With r²SCAN+rVV10, we obtain for a surface W atom (bonded to 10 W, and to F of the adsorbate; level with the adsorbate-free surface's top heavy atom; one of 2 alike) beside reacted hexafluorobutadiene (split into 3 × F (on W) and C4F3 (on W)) on uncovered (110) face of tungsten (adsorption density 0.88 nm⁻²) (remark: other products may be lower) a shortest bond length W-W of 2.63 Å, a longest bond length W-W of 3.22 Å and a bond length W-F (to the adsorbate) of 2.08 Å.